Computed values

We ran PET-OMat-S (machine-learned potential) on Ti₂Sb₂TeSe (#44) (at 1 GPa) and found that its volume is 22.0 Å³ per atom.